tetragonal Sc₃TiCu₄ (space group P4/mmm, No. 123) was studied in PBEsol+DMFT, where its theoretical band gap equals 0.00 eV. tetragonal Ta₃TiRh₄ (space group I4/mmm, No. 139) was studied in HSE12s, where its theoretical band gap equals 0.00 eV. Within HSE06, monoclinic Zn₄S₂SeTe (space group C2/m, No. 12) is found to have a theoretical band gap of 0.00 eV. monoclinic Sc₂Hf₂O₇ (space group C2/m, No. 12) (keeping the In₂Hf₂O₇ lattice) was studied in GW (G₀W₀@r2SCAN), where its theoretical band gap equals 6.15 eV. trigonal CrHfAs₂ (space group P3̄m1, No. 164) was studied in N12, where its theoretical band gap equals 0.00 eV. Within HSE06, trigonal CdZn₃Se₃Te (space group P3m1, No. 156) (under uniaxial strain of +1.5% in the [112̄0] direction) is found to have a theoretical band gap of 0.69 eV. tetragonal LuBiV₂O₈ (space group I4̄m2, No. 119) was studied in HSE06, where its theoretical band gap equals 3.90 eV. Within r2SCAN, AlB3As4 (space group R3m) (at 5 GPa) is found to have a theoretical band gap of 0.18 eV. Within r2SCAN, rhombohedral Sn₂Se₃ (space group R3̄m, No. 166) (keeping the Sn₂Te₃ lattice) is found to have a theoretical band gap of 0.00 eV. trigonal SnSi₅C₆ (space group P3m1, No. 156) was studied in GFN1-xTB (tight binding), where its theoretical band gap equals 1.84 eV. monoclinic Ti₃S₅Se (space group Cm, No. 8) (keeping the Ge₃S₅Se lattice) was studied in LDA, where its theoretical band gap equals 0.00 eV. Within LDA, monoclinic Al₂GeSi (space group Cm, No. 8) is found to have a theoretical band gap of 0.00 eV. rhombohedral Sr₂OS (space group R3̄m, No. 166) (keeping the Ba₂OS lattice) was studied in DD-RSH-CAM, where its theoretical band gap equals 4.10 eV. NiGe2 (space group Fm-3m) was studied in OFR2, where its theoretical band gap equals 0.00 eV. tetragonal Al₄PAs₂Sb (space group P4̄2m, No. 111) (under uniaxial strain of +1.2% in the [110] direction) was studied in mBJ, where its theoretical band gap equals 1.28 eV. cubic CdS (space group F4̄3m, No. 216) (under uniaxial strain of +0.8% in the [111] direction) was studied in LDA, where its theoretical band gap equals 0.93 eV. When unstrained CdS (sphalerite, F-43m) is measured, the band gap is 2.42 eV (298 K).